Q: What does PBE0-D3(BJ)//ωB97X-D3(BJ) give for the ligand-exchange pathway from RhCl(CO)2 + GeH4 to RhH(CO)2 + GeH3Cl in the gas phase (remark: not checked against measurements)?
A: The TS enthalpy at 298 K relative to separated reactants (singlet pathway, step 2 of 2) is -32.5 kJ mol⁻¹.

Task: estimate the r²SCAN-D4//ωB97X-D3(BJ) result for the gas-phase reaction RuCp2 + Si(OH)(OSiH3)3 → RuCp(OH) + Si(OSiH3)3(cyclo[CHCHCHCHCH]) (second reactant: a molecular model of a lone silanol; surface modeled: silica) (remark: not checked against measurements; another of the model's groups binds in the highest saddle, which may lie too low).
Answer: TS enthalpy at 298 K relative to separated reactants (singlet pathway, step 2 of 2) 251.3 kJ mol⁻¹

Task: estimate the r²SCAN-D4//ωB97X-D3(BJ) result for the ligand-exchange pathway from Pt(CH2CHCH2)2 + SiCl(CH3)3 to Pt(CH2CHCH2)Cl + Si(CH2CHCH2)(CH3)3 in the gas phase (remark: not checked against measurements; part of the path wasn't followed, so the barrier may be higher).
Answer: TS enthalpy at 298 K relative to separated reactants (singlet pathway, step 1 of 2) 91.3 kJ mol⁻¹

Q: What does PW6B95-D3(BJ)//ωB97X-D3(BJ) give for the gas-phase ligand exchange Cu(P(CH3)3)Cp + Al(CH3)3 → Cu(P(CH3)3)(CH3) + Al(CH3)2Cp (remark: not checked against measurements)?
A: The TS enthalpy at 298 K relative to separated reactants (singlet pathway, step 1 of 2) is -42.8 kJ mol⁻¹.